AuNaSr₂O₄ (P4/mmm, #123) was studied in GGA-PBEsol, where its volume equals 14.6 A^3/atom. Al₁₀Cu₂MoW₃ (P4/mmm, #123) (+1% biaxial strain in (001), no Poisson relaxation) was studied in TM (remark: doubtful: the average over energy may be far from the value at the Fermi level itself, and can even change the other way), where its mean density of states in a window of roughly ±0.4 eV centred on EF equals 0.170 states/eV per atom. Within MS2, NiMnSe₂O₈ (P-3m1, #164) (remark: not the ground state) is found to have a largest on-site spin moment of 4.593 μB. Within r2SCAN+D3(BJ), C2H6Br5SeTa (Cmc21) is found to have an a-axis lattice constant of 8.459 Å, a cell parameter along the b axis of 12.28 Å, a c-axis length of 11.45 Å, a ρ_calc of 3.851 g/cm³, an average nearest-neighbor distance ⟨dNN⟩ of 1.699 Å and a shortest bond length from C to its first coordination sphere of 1.085 Å. Within GGA-PBEsol, Sn₂Os₅Si (I4/mmm, #139) is found to have an E_f of 0.39 eV/atom. Ni2AuTe6 (P-31m) was studied in GGA-PBEsol, where its mean density of states in a window of roughly ±0.2 eV centred on EF equals 0.529 states/eV per atom, its VRH shear modulus G equals 31.11 GPa, its Hill-averaged Young's modulus equals 80.83 GPa, its elastic modulus C11 equals 131.6 GPa, its elastic modulus C12 equals 51.16 GPa and its elastic modulus C13 equals 44.85 GPa. Pb₃Sn₃C₄Ge₂ (Pmm2, #25) was studied in GGA-PBEsol, where its computed energy band gap equals 0.00 eV. PuSe₂ (P4/nmm, #129) (+1.5% biaxial strain in (001), no Poisson relaxation) was studied in PBEsol+SOC, where its mean density of states in a window of roughly ±0.2 eV centred on EF equals 2.026 states/eV per atom, its largest on-site spin moment equals 4.660 μB and its largest absolute orbital contribution to an atom's magnetic moment equals 2.540 μB.